formula & symmetry & functional & result \\
\hline
monoclinic Au$_2$Cu$_5$Pd$_2$ & C2/m, no. 12 & DFT (r2SCAN) & average Bader volume of Pd 15.7 Å³; average Bader volume of Cu 11.2 Å³; average Bader volume of Au 17.5 Å³ \\
Mg2CoTa2O8 & C2/c & hybrid DFT (HSE06) & largest unsigned sphere-projected magnetic moment among cobalt sites 2.63 Bohr magnetons \\